Relaxed structures from a DFT study of the etch step (*Ge)(*Si)Ge(OH)2 + H2O(g) + H2O(g) → (*Ge)Ge(OH)3 + *SiH + H2O(g) (H2O breaking the Ge-Si back bond, with a second H2O as the proton's relay; once the site has reacted with 1 H2O) on Si0.5Ge0.5(100)-(2×1), with one H on each dimer atom

They can include metastable forms, forms that only their symmetry keeps from distorting, and reference structures, such as a clean host or a free molecule. Many lattices were held, and may come from another functional. Learned potentials proposed many of the starting structures, and made any amorphous part.

A slab (28 Ge, 28 H, 3 O and 28 Si atoms), relaxed in r2SCAN+rVV10 with the first 32 atoms held:
87
Lattice="11.0667 0 0 0 11.0667 0 0 0 27.5" pbc="T T F"
H 3.598 0.842 6.015
H 9.121 0.841 6.005
H 4.704 1.916 6.021
H 10.257 1.954 6.036
H 0.807 3.582 6.037
H 6.372 3.599 6.017
H 1.93 4.685 6.029
H 7.483 4.721 6.046
H 9.133 6.326 6.044
H 3.584 6.371 6
H 4.724 7.489 6.036
H 10.237 7.505 6.044
H 0.831 9.102 6.049
H 6.342 9.119 6.042
H 1.928 10.234 6.017
H 7.467 10.225 6.018
Ge 2.767 0 6.959
Ge 8.3 0 6.959
Si 0 2.767 6.959
Ge 5.533 2.767 6.959
Ge 2.767 5.533 6.959
Si 8.3 5.533 6.959
Si 0 8.3 6.959
Si 5.533 8.3 6.959
Si 1.383 1.383 8.343
Ge 6.917 1.383 8.343
Si 4.15 4.15 8.343
Ge 9.683 4.15 8.343
Si 1.383 6.917 8.343
Si 6.917 6.917 8.343
Ge 4.15 9.683 8.343
Ge 9.683 9.683 8.343
Si 2.723 2.806 9.655
Si 0.047 5.534 9.712
Ge 5.527 5.534 9.722
Ge 2.754 8.275 9.748
Si 8.288 8.286 9.708
Si 5.542 11.046 9.716
Ge 11.056 0.042 9.765
Ge 8.331 2.742 9.789
Ge 4.114 1.404 10.982
Si 1.357 4.115 11.091
Si 6.939 4.177 11.06
Ge 9.728 6.936 11.08
Ge 6.898 9.643 11.148
Si 1.411 9.716 11.063
Si 9.704 1.39 11.234
Ge 4.148 6.906 11.234
Si 2.737 0.033 12.35
Ge 5.544 2.776 12.367
Si 8.267 5.56 12.37
Si 0.028 2.784 12.544
Ge 0.085 8.394 12.51
Ge 2.724 5.422 12.594
Si 5.538 8.292 12.636
Ge 8.318 11.024 12.618
Si 1.421 1.334 13.811
Ge 9.578 4.19 13.832
Si 4.096 9.815 13.751
Ge 6.806 1.394 13.925
Si 6.97 6.834 13.872
Ge 4.228 4.056 13.963
Ge 1.281 6.823 13.987
Si 9.747 9.641 13.972
H 3.04 9.102 14.523
Si 4.958 0.445 15.108
Si 6.073 5.049 15.128
Si 10.442 5.969 15.146
Ge 8.782 7.769 15.149
Si 0.045 0.03 15.204
Ge 3.233 2.179 15.162
Ge 7.751 3.269 15.151
H 10.251 0.971 15.979
Ge 2.557 7.157 16.043
O 4.287 7.613 16.213
H 0.899 10.344 16.16
H 4.382 8.562 16.365
H 5.774 5.388 16.548
H 10.779 5.571 16.54
H 5.316 11.052 16.485
H 2.819 2.51 16.61
H 8.187 2.937 16.597
H 8.356 8.117 16.592
O 2.636 5.5 16.714
H 3.54 5.331 17.011
O 1.614 8.158 17.183
H 1.662 7.772 18.066

A slab (28 Ge, 28 H, 3 O and 28 Si atoms), relaxed in r2SCAN+rVV10 with the first 32 atoms held:
87
Lattice="11.0667 0 0 0 11.0667 0 0 0 27.5" pbc="T T F"
H 3.598 0.842 6.015
H 9.121 0.841 6.006
H 4.704 1.916 6.021
H 10.257 1.954 6.036
H 0.807 3.582 6.037
H 6.372 3.599 6.017
H 1.93 4.685 6.029
H 7.483 4.721 6.046
H 9.133 6.326 6.044
H 3.584 6.371 6
H 4.724 7.488 6.036
H 10.237 7.505 6.044
H 0.831 9.102 6.049
H 6.342 9.119 6.042
H 1.928 10.234 6.017
H 7.467 10.225 6.018
Ge 2.767 0 6.959
Ge 8.3 0 6.959
Si 0 2.767 6.959
Ge 5.533 2.767 6.959
Ge 2.767 5.533 6.959
Si 8.3 5.533 6.959
Si 0 8.3 6.959
Si 5.533 8.3 6.959
Si 1.383 1.383 8.343
Ge 6.917 1.383 8.343
Si 4.15 4.15 8.343
Ge 9.683 4.15 8.343
Si 1.383 6.917 8.343
Si 6.917 6.917 8.343
Ge 4.15 9.683 8.343
Ge 9.683 9.683 8.343
Si 2.725 2.804 9.655
Si 0.048 5.534 9.71
Ge 5.527 5.535 9.723
Ge 2.753 8.276 9.749
Si 8.285 8.288 9.709
Si 5.542 11.047 9.717
Ge 11.057 0.042 9.767
Ge 8.331 2.74 9.79
Ge 4.114 1.402 10.987
Si 1.358 4.115 11.088
Si 6.939 4.176 11.06
Ge 9.73 6.939 11.077
Si 1.418 9.722 11.066
Si 9.702 1.389 11.236
Ge 4.15 6.909 11.235
Ge 6.893 9.644 11.152
Si 2.754 0.022 12.364
Ge 5.54 2.782 12.369
Si 8.273 5.559 12.364
Si 0.034 2.781 12.542
Ge 0.082 8.403 12.504
Ge 2.725 5.421 12.589
Si 5.531 8.298 12.647
Ge 8.311 11.028 12.621
Si 1.428 1.332 13.808
Ge 9.58 4.183 13.828
Si 4.094 9.806 13.795
Ge 6.793 1.393 13.929
Si 6.975 6.833 13.86
Ge 4.223 4.059 13.97
Ge 1.281 6.83 13.973
Si 9.746 9.647 13.972
H 3.006 9.119 14.539
Si 4.96 0.441 15.137
Si 6.082 5.043 15.112
Si 10.44 5.973 15.128
Ge 8.779 7.773 15.146
Si 0.031 0.051 15.201
Ge 3.235 2.177 15.166
Ge 7.755 3.263 15.151
H 10.218 1.009 15.935
Ge 2.594 7.198 15.992
O 4.305 7.72 16.066
H 0.862 10.386 16.191
H 5.331 0.019 16.518
H 5.798 5.405 16.534
H 10.789 5.573 16.526
H 4.797 7.039 16.547
H 2.801 2.524 16.607
H 8.189 2.945 16.599
H 8.354 8.106 16.593
O 2.81 5.575 16.739
H 1.965 5.179 16.982
O 1.652 8.211 17.117
H 2.178 8.44 17.893

A slab (28 Ge, 28 H, 3 O and 28 Si atoms), relaxed in r2SCAN+rVV10 with the first 32 atoms held:
87
Lattice="11.0667 0 0 0 11.0667 0 0 0 27.5" pbc="T T F"
H 3.598 0.842 6.015
H 9.121 0.841 6.005
H 4.704 1.916 6.021
H 10.257 1.954 6.036
H 0.807 3.582 6.037
H 6.372 3.599 6.017
H 1.93 4.685 6.029
H 7.483 4.721 6.046
H 9.133 6.326 6.044
H 3.584 6.371 6
H 4.724 7.489 6.036
H 10.237 7.505 6.044
H 0.831 9.102 6.049
H 6.342 9.119 6.042
H 1.928 10.234 6.017
H 7.467 10.225 6.018
Ge 2.767 0 6.959
Ge 8.3 0 6.959
Si 0 2.767 6.959
Ge 5.533 2.767 6.959
Ge 2.767 5.533 6.959
Si 8.3 5.533 6.959
Si 0 8.3 6.959
Si 5.533 8.3 6.959
Si 1.383 1.383 8.343
Ge 6.917 1.383 8.343
Si 4.15 4.15 8.343
Ge 9.683 4.15 8.343
Si 1.383 6.917 8.343
Si 6.917 6.917 8.343
Ge 4.15 9.683 8.343
Ge 9.683 9.683 8.343
Si 2.725 2.805 9.654
Si 0.049 5.532 9.709
Ge 5.527 5.534 9.723
Ge 2.755 8.275 9.748
Si 8.285 8.288 9.707
Si 5.542 11.047 9.716
Ge 11.057 0.042 9.766
Ge 8.33 2.742 9.789
Ge 4.116 1.406 10.983
Si 1.36 4.115 11.088
Si 6.938 4.175 11.061
Ge 9.728 6.935 11.072
Si 1.417 9.72 11.064
Si 9.702 1.389 11.234
Ge 4.149 6.907 11.236
Ge 6.889 9.639 11.151
Si 2.756 0.024 12.355
Ge 5.538 2.783 12.373
Si 8.271 5.559 12.363
Si 0.03 2.784 12.539
Ge 0.084 8.393 12.499
Ge 2.724 5.42 12.592
Si 5.528 8.295 12.648
Ge 8.304 11.03 12.616
Si 1.437 1.341 13.798
Ge 9.577 4.185 13.826
Si 4.091 9.809 13.789
Ge 6.791 1.392 13.931
Si 6.967 6.826 13.86
Ge 4.223 4.059 13.976
Ge 1.281 6.827 13.978
Si 9.736 9.634 13.957
H 2.989 9.124 14.516
Si 4.956 0.439 15.137
Ge 7.752 3.264 15.149
Si 6.078 5.044 15.124
Si 10.442 5.97 15.133
Ge 8.774 7.764 15.141
Si 0.031 0.043 15.165
Ge 3.236 2.179 15.172
O 4.344 7.644 15.885
H 10.256 0.961 15.987
Ge 2.613 7.189 15.993
H 0.9 10.373 16.132
H 5.327 0.01 16.514
H 10.78 5.578 16.533
H 2.794 2.517 16.61
H 8.196 2.94 16.594
H 5.812 5.388 16.55
H 4.806 7.178 16.597
H 8.357 8.114 16.587
O 2.783 5.563 16.723
H 1.457 8.932 17.018
H 2.038 5.371 17.304
O 1.828 8.09 17.312
